Co4Cu3 (R-3m), (11-20) face, 6.2 Å thick layer / PBEsol / net magnetic moment μ: 0.97 μB/atom
MnPtSSe3 (Pm) / r²SCAN+rVV10 / net magnetic moment μ: 0.50 μB/atom
Ge6Mn6Zr (P6/mmm) / PBEsol / net magnetic moment μ: 0.88 μB/atom
YMnFeGe2 (I-4m2), (100) surface, 3.9 Å film / r²SCAN+rVV10 / net magnetic moment μ: 1.20 μB/atom
Co3Ni4Pt2, (100) slab, ≈11-Å-thick layer, indices in the ordered crystal's lattice basis / PBEsol / net magnetic moment μ: 1.01 μB/atom
FeLaMnSi2 (I-4m2) / HSEsol / net magnetic moment μ: 1.36 μB/atom
CoCuPt2, (110) slab, approx. thickness 8 Å, Rh instead of the outermost Co / HSE06 / net magnetic moment μ: 0.60 μB/atom
Ag3Co5 (Imm2) / optPBE-vdW / net magnetic moment μ: 1.03 μB/atom
Te4VZr2 (C2/m) / r2SCAN / net magnetic moment μ: 0.28 μB/atom
MnCu4S5 (I-4), (100) surface, 16.2 Å film / HSE06 / net magnetic moment μ: 0.10 μB/atom
CuF8MgSr (Cm) / mTASK / net magnetic moment μ: 0.09 μB/atom
Mn2Si2Y (I4/mmm), (1 0 0) face, 7.7 Å thick layer / HSE06 / net magnetic moment μ: 1.42 μB/atom